Formula, Space group, System, Functional, Remark, Energy of formation [eV/atom], experiment
SrAu2Zn2, I4/mmm, -, MACE-MPA-0 (machine-learned potential), -, -0.5, -
Sb2SeTe2, P2_1/m, "2D sheet, thickness 1 layer", PET-MAD-S 1.6+D3(BJ) (machine-learned potential), -, -0.1, -
ScMnGe, P4/nmm, -, DFT (LDA), doubtful: it includes the strain energy of another functional's geometry, -0.6, -
TaNb2, Cmmm, -, r²SCAN-L, doubtful: it includes the strain energy of another functional's geometry, 0.0, -
La2MnAuN, P4/mmm, -, r²SCAN+rVV10, -, -0.9, -
Sr3Ca3HfO8, C2/m, -, MACE-MPA-0 (machine-learned potential), -, -3.1, -
HfNiAuAl, P-3m1, -, DFT-HSE06, doubtful: it includes the strain energy of another functional's geometry, -0.6, -
In6AlGaSe6S2, P1, -, PET-MAD-S 1.6 (machine-learned potential), doubtful: it includes the strain energy of another functional's geometry, -0.7, -
CaMgAuAl, C2/m, -, DFT-PBEsol, -, -0.6, -
Pd3ZnIn2, P4/mmm, -, DFT (LDA), doubtful: it includes the strain energy of another functional's geometry, -0.5, -
SnGeSi5C3, Cm, -, DFT-r2SCAN, -, 0.2, -
WTiO4, I41md, -, DFT (LDA), doubtful: it includes the strain energy of another functional's geometry, -2.8, -
AgCu4Al3, P3m1, -, SevenNet-0 (machine-learned potential), -, 0.0, -
La3ScO6, Amm2, -, DFT (LDA), doubtful: it includes the strain energy of another functional's geometry, -3.7, -
Pd4NiIn5, P4/mmm, -, PET-OMat-S (machine-learned potential), -, -0.4, -
MgLaSn, P4/nmm, -, optB88-vdW, -, -0.6, -
RuAlGa, Fdd2, -, PET-OMat-S+D3(BJ) (machine-learned potential), -, -0.6, -
Li8Be4SnGe3, P-43m, -, DFT (LDA), -, -0.2, -
Ir4Al3Sn3, P2/m, -, DFT-HSE06, -, -0.6, -
Ca5PdAg4, P4/mmm, -, DFT-HSE06, doubtful: it includes the strain energy of another functional's geometry, -0.4, -
SrRhBi, P2_1/m, -, SG4, doubtful: it includes the strain energy of another functional's geometry, -0.4, -
HfTaAg, P4/nmm, -, DFT-PBEsol, -, -0.1, -
Pd2NiSiGe3, Cm, -, MACE-MPA-0 (machine-learned potential), -, -0.3, -
MoNiAu2, P4mm, -, r²SCAN+rVV10, -, 0.1, -
Be3HgS4, P-43m, -, DFT-r2SCAN, -, -0.9, -
HfNbSe3Te, Pm, -, BEEF-vdW, -, -0.9, -
In2Al2PSb2As, Cmm2, -, MACE-MPA-0 (machine-learned potential), -, -0.2, -
Mg2SbAs3, Cmc21, -, LAK, doubtful: it includes the strain energy of another functional's geometry, -0.3, -
Cs2RuCl4Br2, I4/mmm, -, DFT (LDA), -, -1.4, -
IrNiCu2, P4mm, -, DFT (LDA), doubtful: it includes the strain energy of another functional's geometry, 0.1, -
MoSi2-type Au2Al, -, -, r²SCAN+SOC, -, -0.3, Au2Al (γ): formation enthalpy -104.7 kJ/mol
SrAl2O4, Ama2, -, DFT-PBEsol, -, -3.1, SrAl2O4 (P21): formation enthalpy -2338.9 kJ/mol (298 K)